First-principles data

Ta2Pd3 in I4/mmm, no. 139, vanadium replacing Ta, 1-in-10 replacement
functional: PET-OMat-S (machine-learned potential)
substitution energy: 0.3 eV

LaZnIn in P31m, Al substituting for Zn (next to 3 In and 6 La), 1 in 9
functional: HSE06
substitution energy: -0.1 eV

Mg12AuIn3 in P4/mmm, Pb substituting for In (site 1 of 2), 1 in 6
functional: LDA
remark: doubtful: it includes the strain energy of another functional's geometry
substitution energy: 0.1 eV

SrPtCu4 in P-6m2, Ca substituting for Sr, 1 in 6
functional: PBEsol
substitution energy: -0.3 eV

rock-salt BaO in Fm-3m, no. 225, Rb replacing Ba, 1-in-27 replacement
functional: r²SCAN+D3(BJ)-ATM
substitution energy: 3.7 eV

La8CoCu2 in C2/m, Ni substituting for Cu, 1 in 6
functional: HSE06
substitution energy: -0.3 eV

Ti2InN in R-3m, no. 166, Al replacing In, 1-in-7 replacement
functional: r²SCAN+SOC
substitution energy: -0.1 eV

TiSn3S8 in P-3m1, Se substituting for S (site 3 of 4), 1 in 24
functional: HSE06+D3(BJ)
remark: doubtful: it includes the strain energy of another functional's geometry
substitution energy: 0.3 eV

Mn2NiO8, Fe substituting for Mn in a sheet, 1 in 6
functional: r2SCAN
substitution energy: 2.8 eV

ZnSnPSb in I212121, Pb substituting for Sn, 1 in 8
functional: LDA
remark: doubtful: it includes the strain energy of another functional's geometry
substitution energy: 0.6 eV

Mn3Pd4Zn in I4/mmm, no. 139, In replacing Zn, 1-in-4 replacement
functional: PBEsol
substitution energy: 0.1 eV

Mg6Pt5Au in P2/m, no. 10, Ca replacing Mg (next to 2 Au, 4 Mg and 6 Pt), 1-in-12 replacement
functional: PBEsol
substitution energy: 0.6 eV

RuCu2Al6 in P-3m1, no. 164, Ag replacing Cu, 1-in-8 replacement
functional: r2SCAN
substitution energy: 0.5 eV

Zr2Pd9Al in P4/mmm, no. 123, Sc replacing Zr, 1-in-4 replacement
functional: PBEsol
substitution energy: 0.1 eV

Sr2Pt5Ag5 in Pmmm, no. 47, Au replacing Pt (next to 5 Ag and 3 Pt), 1-in-10 replacement
functional: HSE06
remark: doubtful: it includes the strain energy of another functional's geometry
substitution energy: 0.1 eV

AlVO4 in F-43m, no. 216, Ge replacing vanadium, 1-in-4 replacement
functional: HSE06
remark: doubtful: it includes the strain energy of another functional's geometry
substitution energy: 6.0 eV

Al2NP in Pmc2_1, no. 26, C replacing N, 1-in-16 replacement
functional: MS0
remark: doubtful: it includes the strain energy of another functional's geometry
substitution energy: 3.2 eV

Pb3SnSe2Te2 in P4mm, no. 99, Ag replacing Sn, 1-in-4 replacement
functional: r²SCAN+rVV10
substitution energy: 0.6 eV

Ga3PAsSb in P2_1, no. 4, Sn replacing Sb, 1-in-8 replacement
functional: AM05
remark: doubtful: it includes the strain energy of another functional's geometry
substitution energy: 0.6 eV

In2Ga3P4Sb in Cm, Se substituting for P (site 4 of 4), 1 in 12
functional: optB88-vdW
remark: doubtful: it includes the strain energy of another functional's geometry
substitution energy: 0.2 eV

IrGe4 in P3_121, no. 152, Zn replacing Ge (site 2 of 3), 1-in-24 replacement
functional: r²SCAN+rVV10
substitution energy: 0.6 eV

In5AlN2As4 in P3m1, Sn substituting for As (site 1 of 4), 1 in 12
functional: r2SCAN
substitution energy: 1.7 eV

WGe2 in I4/mmm, no. 139, Cu replacing Ge, 1-in-18 replacement
functional: PBEsol
substitution energy: 0.6 eV

Ta2W3TiC6 in P4mm, no. 99, Sn replacing Ta (site 2 of 2), 1-in-8 replacement
functional: PBEsol
substitution energy: 5.5 eV